Computed values

- HfZrO4 (Pc), Ga on Hf's site next to Y on Zr's site, polar orthorhombic phase, Hf and Zr in alternate (001) planes, charge -1, spin 1/2, about C1 symmetry: r²SCAN on HSE06 geometries (remark: this charge is never the stable one) net spin on all the Ga atoms -0.01 electrons, net spin on all the Hf atoms -0.01 electrons, net spin on all the O atoms 1.03 electrons, net spin on all the Y atoms 0.00 electrons, net spin on all the Zr atoms -0.01 electrons
- SiH₄* on C₆H₆-precovered Si-terminated t-MoSi₂(112) (1.8 C₆H₆ per nm²), simulation cell of 1.65 nm² in the surface plane: optB88-vdW//rev-vdW-DF2 (remark: the same calculation in rev-vdW-DF2 missed its lab check on clean surfaces; the clean surface's cell may differ in width) change in adsorption energy from the clean surface (positive if weaker) -0.11 eV
- a-HfO₂-coated a-In₃GaZn₂O₈, In atom (bonded to 5 O at 2.09 to 2.25 Å; 2.4 Å from the defect's centre; 0.5 Å into the amorphous In3GaZn2O8 from the interface) at an O vacancy with added 2 H (charge +4; 2.1 Å into the amorphous In3GaZn2O8 from the interface) in a stack: HSE06 ΔSCF (remark: atoms' shifts narrowly missed their lab check; one small model of the interface; includes a wider rearrangement of the stack; the passivant doesn't stay bonded at the defect) core-level In 3d binding-energy shift (relative to the same atom without the defect) 1.43 eV
- HfO₂/SiO₂ bilayer on (001)-oriented Si₀.₅Ge₀.₅ epitaxially strained to the Si lattice, Si atom (bonded to 1 F at 1.60 Å, 1 O at 1.62 Å, 1 Si at 2.32 Å and 1 Ge at 2.37 Å; bonded to the added F; 0.5 Å into the Si0.5Ge0.5 from the Si0.5Ge0.5/SiO2 interface at the channel's lower face) at a Si dangling bond (backed by one Ge, one O and one Si) with added F (charge 0; 0.2 Å into the amorphous SiO2 from the Si0.5Ge0.5/SiO2 interface at the channel's lower face) in a stack: HSE06 (remark: one small model of the interface; the alloy is an ordered stand-in) intrinsic-atomic-orbital (IAO) charge of Si (ground state) 1.17 e
- polar o-HfO₂ co-doped with cation-site Al (6.25%) and anion-site H (3.12%), fully relaxed, one Hf₃₀Al₂O₆₂H₂ SQS, uniform switching through the tetragonal P4_2/nmc structure: HSE06 on r²SCAN+rVV10 geometries (remark: the tetragonal structure is distorted) theoretical band gap (at the transition state) 5.98 eV
- a-SiO₂, 1.4 free OH per square nanometre, ligand transfer O* + TaF5 → O-TaF4* + F*, which hands F to a top Si atom (originally bonded to 4 O), lateral cell area of 1.45 nm²: ωB97M-V//r²SCAN+rVV10 (remark: not checked against measurements; one patch of a glass that a learned potential made; the site is in a strained three-membered ring; the surface is metastable, as it has a lower form) adsorption energy before reaction (negative if bound) -1.36 eV, reaction energy (from the separated reactants to the product, at the best site found) -2.46 eV
- amorphous In-Ga mixed oxide with a molar In-to-Ga ratio of 1:1, O atom (bonded to 1 In and 2 Ga at 1.83 to 2.14 Å), defect-free quenched configuration #5: HSE06 on r²SCAN geometries (remark: such values missed their lab check; a learned potential made the glass) quadrupole coupling C_Q of ¹⁷O 5.72 MHz
- reaction 1/4 [CuCl]4(g) + 1/4 B2H6(g) → Cu(s) + 1/2 BHCl2(g) + 1/2 H2(g): CCSD(T) with measured sublimation enthalpies reaction enthalpy at 298 K -0.19 eV
- β-Si3N4(0001) with 6.0 NH2 and 6.0 NH per nm², C atom (in a molecule with no bond to the surface; bonded to 3 H and C; one of 6 alike) of intact adsorbed Mo(NtBu)2(NMe2)2, coverage 0.67 per nm²: r²SCAN+rVV10 bond length C-H 1.09 Å, bond length C-C 1.53 Å, height above the adsorbate-free surface's top heavy atom 5.1 Å
- wurtzite AlN (P63mc), C on N's site next to Y on Al's site, charge 0, spin 1/2, about C3v symmetry, nucleus: Al with 4 N at 1.90 to 1.92 Å, 2.73 Å from the atom with the most spin: r²SCAN on HSE06 geometries (remark: the isotropic part lacks core polarization) isotropic ²⁷Al hyperfine coupling a -4.98 MHz, axial ²⁷Al hyperfine coupling b (A∥ = a + 2b) 0.43 MHz
- the reaction W(C6H6)2(g) → W(s) + 2 C6H6(g): ωB97M(2) with measured sublimation enthalpies (remark: the same calculation in ωB97M-V missed its lab check) reaction enthalpy at 298 K -1.69 eV
- monoclinic ZrO2 (P21/c), F on O's site next to Si on Zr's site, charge 0, spin 1/2, on the O site with 4 Zr at a mean 2.21 Å, about C1 symmetry, nucleus: O with 3 Zr at 2.07 to 2.15 Å, 2.85 Å from the atom with the most spin: HSE06 (remark: this charge is never the stable one) principal ¹⁷O hyperfine value (smallest in size) -23.5 MHz, principal ¹⁷O hyperfine value (middle in size) -23.6 MHz, principal ¹⁷O hyperfine value (largest in size) -31.5 MHz, core-polarization part of the isotropic ¹⁷O hyperfine coupling 1.51 MHz
- H-covered Si(110), reaction H* + H* → H2(g) (recombinative desorption) at two top atoms that face each other across a trough (Ge-H and Ge-H), 1.25 nm² cell: r²SCAN+rVV10 (remark: not checked against measurements) reaction energy (to the separated products) 1.74 eV, reaction energy (to the adsorbed products, before desorption) 1.72 eV, desorption energy of the gaseous product 0.02 eV
- amorphous 3:2:1 indium-gallium-zinc oxide, Ga atom (bonded to 4 O at 1.80 to 1.88 Å), defect-free quenched configuration #8: HSE06 on r²SCAN geometries (remark: such values missed their lab check; a learned potential made the glass; the sign means little, as η is near 1) quadrupole coupling C_Q of ⁷¹Ga -16.1 MHz
- zirconium nitride (Fm3̄m), [210] tensile deformation with full transverse and shear relaxation: r²SCAN transverse strain (perpendicular to the load and to [001], at 1% tensile strain) -0.3 %, transverse strain (perpendicular to the load and to [001], at 2.5% tensile strain) -0.8 %, transverse strain (perpendicular to the load and to [001], at 5% tensile strain) -1.5 %, transverse strain (perpendicular to the load and to [001], at 7.5% tensile strain) -2.2 %, transverse strain (perpendicular to the load and to [001], at 10% tensile strain) -2.9 %, transverse strain (perpendicular to the load and to [001], at 12.5% tensile strain) -3.4 %
- ditantalum nitride (P3̄m1), self-supporting film (orientation (011̄1), thickness 1.87 nm), 24-atomic-layer slab, both surfaces Ta-terminated, unrelaxed spacing of 0.18 Å to the subsurface N layer, T = 300 K, transport along [21̄1̄0]: r²SCAN (remark: not checked against measurements) ballistic conductance per width 14.8 G₀/nm, ballistic conductance per cross-sectional area 0.614 ×10¹⁵ S/m², ratio to the bulk's ballistic conductance per area 0.873, ratio to the bulk's conductivity (at the same constant relaxation time) 0.592
- amorphous 4:2:3 indium-gallium-zinc oxide, O atom (bonded to 2 In, 1 Ga and 1 Zn; 3.54 Å from the defect) at interstitial H (charge +1; as a hydroxyl; nearest metals In at 2.6 Å, In at 2.7 Å, In at 2.8 Å, In at 2.9 Å and Ga at 3.1 Å): r²SCAN (remark: not checked against measurements; a learned potential made the glass; without the cell's charged background, about 0.2 eV higher per unit of positive charge; with the core hole its sign may differ) initial-state O 1s binding-energy shift (relative to its element's mean in the defect-free film) 0.33 eV, initial-state O 1s binding-energy shift (relative to the same atom without the defect) 0.14 eV
- the transition state of the gas-phase protolysis SnClF + HF → SnF2 + HCl, singlet path: ωB97X-D3(BJ) magnitude of the imaginary frequency 325 cm-1, total Hirshfeld charge on the first reactant's atoms 0.13 e
- Nd-doped tetragonal (P42/nmc) ZrO₂ with Nd on 6.25% of cation sites and compensating vacancies on 1.56% of O sites, epitaxially strained to the (111) plane of the polar phase at +2% biaxial strain, in its own lowest-energy orientation, single Zr₃₀Nd₂O₆₃ SQS: HSE06 on r²SCAN+rVV10 geometries (remark: the same calculation in r2SCAN+rVV10 missed its lab check; the tetragonal cell is distorted, and is tetragonal only on average) energy relative to the polar Pca21 film -14.0 meV per formula unit
- hydroxylated monoclinic HfO₂ (001) facet with 7.6 μ-OH groups per nm², F atom (bonded to Si; F-Si 1.64 Å) of intact adsorbed SiF4, θ = 0.95 nm⁻²: HSE06 ΔSCF on r²SCAN+rVV10 geometries (remark: not checked against measurements) core-level F 1s binding-energy shift (relative to F bonded to Si in gaseous SiF4) -3.91 eV
- amorphous In-Ga oxide (In:Ga = 1:5), O atom (bonded to 2 In and 1 Ga; 3.12 Å from the defect) at an O vacancy (charge 0; the missing O was bonded to 1 In and 2 Ga; nearest metals Ga at 1.5 Å, Ga at 1.7 Å, In at 2.2 Å, Ga at 3.5 Å and Ga at 3.6 Å): r²SCAN (remark: not checked against measurements; a learned potential made the glass; with the core hole its sign may differ) initial-state O 1s binding-energy shift (relative to its element's mean in the defect-free film) -0.93 eV, initial-state O 1s binding-energy shift (relative to the same atom without the defect) -0.04 eV
- tin diffusion along the (112̄2)[11̄00] symmetric tilt grain boundary in hexagonal close-packed ruthenium: PBEsol (remark: the same calculation in r2SCAN missed its lab check) segregation energy from its most stable site in bulk Ru (negative if bound) -0.58 eV
- CsCl-type RuAl(110) / 4 atomic planes of rock-salt TiN(001) / CsCl-type RuAl(110) junction, layers given from bottom to top, coincidence supercell of 7:10:7 surface cells, strain ≤ 0.9%, close-packed directions rotated by 9° then 9° from one crystal to the next: RPBE (remark: the same calculation in r2SCAN missed its lab check; an idealized interface; a lower structure may exist) work of adhesion (between the lower RuAl and the TiN) 1.53 J/m²
- amorphous 2:1:3 indium-gallium-zinc oxide, O atom (bonded to 1 In, 1 Ga and 2 Zn at 1.94 to 2.17 Å), defect-free quenched configuration #4: r²SCAN (remark: such values missed their lab check; a learned potential made the glass; the sign means little, as η is near 1) quadrupole coupling C_Q of ¹⁷O 1.12 MHz, field-gradient asymmetry η 0.95
- ScF3(100) at its fivefold site, ligand transfer F* + SiCl3(CH3) → Cl* + SiFCl2(CH3), which hands Cl to a top Sc atom (originally bonded to 5 F), 1.62 nm² cell: RPBE//r²SCAN+rVV10 (remark: r2SCAN+rVV10 missed its lab check on barriers; the barrier may be largely the molecule's release from another site) activation barrier (from the adsorbed state) 0.69 eV, transition-state energy (relative to the separated reactants) 0.85 eV, reverse barrier (from the adsorbed products) 0.52 eV
- reaction HCOOH* → HCOO* + H* on Mo(110) with 1.1 toluene per nm² preadsorbed, simulation cell of 1.75 nm² in the surface plane: optB88-vdW//rev-vdW-DF2 (remark: not checked against measurements) reaction energy (each species adsorbed separately) -1.18 eV
- gallium arsenide, (C_As–As_Ga) defect complex, charge +1, C3v symmetry, local vibrational mode: the highest of 2, 2-fold degenerate: r²SCAN share of the mode's kinetic energy (on the defect's C) 0.94
- fourth transition state in the aqueous cleavage of the Si-N bond of Si(NH2)2(OH)-NHSiH3 (a cluster model of silicon nitride) by acid hydrolysis with H3O⁺, 6 further explicit waters, etchant at 1 mol/L, associative path; at this point: 2 H transfers: ωB97M-V/SMD//B3LYP-D4 Si-N Wiberg bond order (bond to the leaving group) 0.77, intrinsic atomic orbital charge on the central Si 1.77 e, intrinsic atomic orbital charge on the leaving N -1.19 e
- ZrSiO₄ in the amorphous state, reaction Zr-O + NH3 → Zr-NH2 + H-O of one molecule with one Zr-O bond, for cleavage of one 1.98 Å bond selected for a low transition-state energy, where the attacked Zr has 6 O neighbors and the departing O has 2 Zr neighbors, with an Zr–O–Zr angle of 103°: r²SCAN+rVV10 (remark: a learned potential made the glass; the attacked bond doesn't fully break) theoretical gap of the cell at Γ (at the transition state) 3.31 eV, theoretical gap of the cell at Γ (in the product) 3.17 eV
- amorphous In-Zn oxide (In:Zn = 1:5), O atom (of a hydroxyl; neighbours Zn at 1.97 Å (which has 4 O), Zn at 2.13 Å (4 O), In at 2.30 Å (5 O); H at 1.006 Å; 1.01 Å from the defect) at interstitial H (charge -1; as a hydroxyl; nearest metals Zn at 2.3 Å, Zn at 2.3 Å, Zn at 2.5 Å, Zn at 2.5 Å and In at 2.6 Å): r²SCAN (remark: not checked against measurements; a learned potential made the glass; it may ionize in a larger cell; metals trap two of the electrons, and in HSE06 such forms are almost never as stable as charge +1; without the cell's charged background, about 0.2 eV higher per unit of positive charge; with the core hole its sign may differ) initial-state O 1s binding-energy shift (relative to its element's mean in the defect-free film) 0.85 eV, initial-state O 1s binding-energy shift (relative to the same atom without the defect) 1.12 eV
- amorphous Ga-Zn mixed oxide with a molar Ga-to-Zn ratio of 5:1, O atom (neighbours Ga at 1.77 Å (which has 4 O), Ga at 1.79 Å (4 O)), sample 2, generated by quenching, no defect introduced, smeared by 1 eV, energy axis anchored to the peak position measured for ZnO: LAK with a full core hole on r²SCAN geometries (remark: such values missed their lab check; a learned potential made the glass) onset of the O K-edge absorption (where the cross-section reaches 0.25 Mb) 531.62 eV, centroid of the O K-edge absorption (over 528 to 548 eV) 538.28 eV, peak energy of the O K-edge absorption (1st of 3 peaks) 533.9 eV, peak energy of the O K-edge absorption (2nd of 3 peaks) 536.4 eV, peak energy of the O K-edge absorption (3rd of 3 peaks) 542.1 eV
- Li on Ta's site in amorphous TaB2, mean over sites: r²SCAN (remark: not checked against measurements; a learned potential made the glass; sites were chosen for an easy hop of the host's atom) binding energy to a neighbouring Ta vacancy (positive if they attract) -0.10 eV, barrier to hop into a neighbouring Ta vacancy 0.41 eV, activation energy of the vacancy hop relative to Ta's own (barrier difference less binding) -1.66 eV